the elementary step MoO(OH)F2* + H* → MoOF2* + H2O* on Mo(110) was studied in rev-vdW-DF2 (remark: this method puts whole depositions too far uphill), where its reaction energy (each species adsorbed separately) equals 1.17 eV. the reaction Al(C2H5)2(Cp)* → Al(C2H5)2* + (Cp)* on Al-terminated Al3Ta(110) was studied in rev-vdW-DF2 (remark: this method puts whole depositions too far uphill), where its reaction energy (each species adsorbed separately) equals -0.71 eV. Within optB88-vdW//r2SCAN+rVV10, the reaction Ru(EtCp)2 → C14H17Ru* + H* (by C-H scission; Ru(EtCp)2 = bis(ethylcyclopentadienyl)ruthenium) at a full inhibitor layer of bis(dimethylamino)dimethylsilane (bound by SiMe2(NMe2)2 → SiC6H17N2* + ½ H2; 1.9 per nm²), less one molecule per cell, on pristine Ru(0001) (1.57 nm² supercell) (remark: not checked against measurements) is found to have a reaction energy (from the separated reactants to the adsorbed products) of -1.08 eV. Within rev-vdW-DF2, the bond scission of adsorbed CH2CHC that gives CH2CC* and H* on iridium (211) (remark: not checked against measurements) is found to have a reaction energy (each species adsorbed separately) of -0.38 eV. Within rev-vdW-DF2, the bond scission of adsorbed CH3C(CH)O that gives CH3C(C)O* and H* on rhodium (111) (remark: not checked against measurements) is found to have a reaction energy (each species adsorbed separately) of 0.00 eV. The reaction MoF6 → MoF5* + F* at a full inhibitor layer of acetic acid (bound by AcOH → C2H3O2* + ½ H2; 5.6 per nm²) on bare TiN(100) (1.78 nm² cell) was studied in r2SCAN+rVV10 (remark: not checked against measurements; other bonds change too; the inhibitors move aside, over an unknown barrier), where its reaction energy (from the separated reactants to the adsorbed products) equals -1.79 eV. Within rev-vdW-DF2, the bond scission of adsorbed CH3C(CH3)NC(CH3)(O)O that gives CH3C(CH3)NC(CH3)O* and O* on copper (111) (remark: not checked against measurements) is found to have a reaction energy (each species adsorbed separately) of -0.07 eV. Within rev-vdW-DF2, the reaction SiH4* + F* → SiH3* + HF* on Si-terminated C49-TiSi2(021) (axes a < c < b) (remark: not checked against measurements) is found to have a reaction energy (each species adsorbed separately) of 0.35 eV. the bond scission of adsorbed CH2CH that gives CH2C* and H* on cobalt (0001) was studied in r2SCAN+rVV10//rev-vdW-DF2 (remark: not checked against measurements), where its reaction energy (each species adsorbed separately) equals -0.21 eV. cleavage of bromine from surface-bound SiH3Br, with SiH3 and Br both staying adsorbed, on NbSi2(10-12) terminated by silicon was studied in rev-vdW-DF2 (remark: not checked against measurements), where its reaction energy (each species adsorbed separately) equals -0.74 eV. Within r2SCAN+rVV10//rev-vdW-DF2, the reaction SiCl2* → SiCl* + Cl* on Si-terminated PtSi(011) (axes b < a < c) (remark: not checked against measurements) is found to have a reaction energy (each species adsorbed separately) of -0.60 eV. Within rev-vdW-DF2//r2SCAN+rVV10, the reaction O-[C4H12NSi]* + Hf(NEtMe)4 → O-Hf(NEtMe)3* + [C4H12NSi]NEtMe (Hf(NEtMe)4 = tetrakis(ethylmethylamido)hafnium) at a full inhibitor layer of bis(dimethylamino)dimethylsilane (bound by SiMe2(NMe2)2 + H* → SiC4H12N* + C2H7N; 2.1 per nm²) on amorphous SiO2 with 4.1 OH per nm² (1.45 nm² cell) (remark: not checked against measurements; one patch of a glass that a learned potential made; the separated products may be too high; the slab has a lower form) is found to have a reaction energy (from the separated reactants to the separated products) of -0.14 eV. the bond scission of adsorbed CHCHO that gives C2H2* and O* on nickel (111) was studied in RPBE//rev-vdW-DF2 (remark: not checked against measurements), where its reaction energy (each species adsorbed separately) equals -0.51 eV. The reaction SiH2* → SiH* + H* (decomposition of an adsorbed fragment; the group's H moves to a surface Si atom that is two bonds from its site) bridging the two atoms of one dimer (Si and Si) on otherwise clean silicon (001)-(2×1) surface (2.36 nm² surface cell) was studied in rev-vdW-DF2//r2SCAN+rVV10 (remark: not checked against measurements; the path was followed in a higher electronic state), where its reaction energy equals 0.17 eV. The reaction SiMe(NMe2)3 → C7H20N3Si* + H* (by C-H scission; SiMe(NMe2)3 = tris(dimethylamino)(methyl)silane) on bare W(110) (1.13 nm² cell) was studied in r2SCAN+rVV10 (remark: not checked against measurements), where its reaction energy (from the separated reactants to the adsorbed products, with the surface annealed) equals -2.82 eV. The reaction F* + Hf(NMe2)4 → NMe2* + HfF(NMe2)3 (Hf(NMe2)4 = tetrakis(dimethylamido)hafnium) on amorphous Si3N4 with 4.3 F and 4.3 NH per nm² (1.16 nm² cell) was studied in ωB97M-V//r2SCAN+rVV10 (remark: not checked against measurements; its edge-sharing tetrahedra may be unusually reactive; one patch of a glass that a learned potential made; the gaseous product is hardly bound there; the slab has a lower form), where its reaction energy (from the separated reactants to the adsorbed products) equals -0.68 eV. Within rev-vdW-DF2, the bond-breaking step that turns adsorbed HCHO into adsorbed HCO plus hydrogen adatom on Al/Ni-terminated NiAl(110) (remark: not checked against measurements) is found to have a reaction energy (each species adsorbed separately) of 0.24 eV. cleavage of hydrogen from surface-bound CH2OH, with CHOH and H both staying adsorbed, on TaSi2(10-12) terminated by silicon was studied in optB88-vdW//rev-vdW-DF2 (remark: not checked against measurements; the surface itself rearranges), where its reaction energy (each species adsorbed separately) equals 0.42 eV. cleavage of hydrogen from surface-bound AlH3I, with AlH2I and H both staying adsorbed, on Al3Ti(110) terminated by aluminum was studied in r2SCAN+rVV10//rev-vdW-DF2 (remark: this method puts whole depositions too far uphill), where its reaction energy (each species adsorbed separately) equals -0.11 eV. the reaction SiH2OC(CH3)(CHC(CH3)(O))* → SiHOC(CH3)(CHC(CH3)(O))* + H* on Sc/Si-terminated ScSi(010) (axes c < a < b) was studied in r2SCAN+rVV10//rev-vdW-DF2 (remark: not checked against measurements; the program warned about an electronic state), where its reaction energy (each species adsorbed separately) equals -0.32 eV. Within HSE06-D3(BJ)//r2SCAN+rVV10, the reaction [C2H2N3]* + Hf(NMe2)4 → NMe2* + [C2H2N3]Hf(NMe2)3* (Hf(NMe2)4 = tetrakis(dimethylamido)hafnium) at a full inhibitor layer of 1,2,4-triazole (bound by triazole + OH* → C2H2N3* + H2O; 4.2 per nm²) on amorphous HfO2 with 6.7 OH per nm² (1.19 nm² cell) (remark: not checked against measurements; one patch of a glass that a learned potential made) is found to have a reaction energy (from the separated reactants to the adsorbed products) of -1.08 eV. Within RPBE//rev-vdW-DF2, cleavage of hydrogen from surface-bound CH3NCH, with CH2NCH and H both staying adsorbed, on NiSi2(111) terminated by silicon (remark: not checked against measurements; the surface itself rearranges) is found to have a reaction energy (each species adsorbed separately) of 0.45 eV. the Al(CH3)3Cl* + Ir(CO)3* → Ir(CH3)(CO)3* + Al(CH3)2Cl* step on the (110) surface of IrAl with mixed Al/Ir termination was studied in r2SCAN+rVV10//rev-vdW-DF2 (remark: this method puts whole depositions too far uphill), where its reaction energy (each species adsorbed separately) equals -0.93 eV. Within rev-vdW-DF2, the elementary step NH2(ads) + O(ads) → NH(ads) + OH(ads) on CsCl-type RuSi(110) with Ru/Si termination (remark: not checked against measurements) is found to have a reaction energy (each species adsorbed separately) of 0.03 eV. the reaction TaCpN* → TaN* + (Cp)* on N-terminated ε-TaN(10-11) was studied in optB88-vdW//rev-vdW-DF2 (remark: this method puts whole depositions too far uphill), where its reaction energy (each species adsorbed separately) equals 0.69 eV. The reaction Si-O + NH3 → Si-NH2 + H-O of one molecule with one Si-O bond in fluorosilicate glass (SiOF) with 7% F (modelled as Si36F8O68) (at one 1.62 Å bond picked as typical, with the attacked Si bonded to 4 O, and the leaving O to 2 Si at an angle of 142° to the bond) was studied in r2SCAN on r2SCAN+rVV10 geometries (remark: the same calculation in r2SCAN+rVV10 missed its lab check on reaction energies; the glass is a bond-switching model), where its reaction energy (from the free gas and the empty glass, negative if favourable) equals 1.07 eV. Within HSE06-D3(BJ)//r2SCAN+rVV10, the etch step (*Ge)2(*SiH)GeH + Br(g) → (*Ge)2(*SiH)Ge• + HBr(g) (Br• taking H) on (100) surface of Si0.5Ge0.5 in the 2×1 reconstruction with one H at each end of every dimer (1.22 nm² surface cell) (remark: not checked against measurements; one random arrangement of the alloy; without the halogen atom's spin-orbit coupling) is found to have a reaction energy (from the separated reactants to the separated products) of -0.81 eV and a reaction energy (from the separated reactants to the adsorbed products, before desorption) of -1.13 eV. Within rev-vdW-DF2, the reaction Al(C2H5)2(Cp)* → Al(C2H5)2* + (Cp)* on Al-terminated θ-CuAl2(001) (remark: this method puts whole depositions too far uphill) is found to have a reaction energy (each species adsorbed separately) of -0.31 eV.